Simulation summary

When Pb2SnTiS6 (space group Amm2, no. 38) (pressurized to 1 GPa) is calculated with DFT-PBEsol, the d_max from Ti to its first coordination shell is 2.320 Å and the (V − V0)/V0 is -5.104 %.
We ran DFT-PBE on CuO (space group P42/mmc, no. 131) ((001)-plane biaxial strain: -1.5%) and found that its out-of-plane strain ε⊥ for the (001) orientation is 1.175 %.
When BaPbSn2O6 (space group Pmm2) is calculated with HSE06@PBE, the calculated energy band gap is 2.2 eV.
We ran DFT-PBEsol on TaTiC2 (space group P4/mmm, no. 123) (+2.4% axial strain in the [100] direction) and found that its calculated energy band gap is 0.0 eV.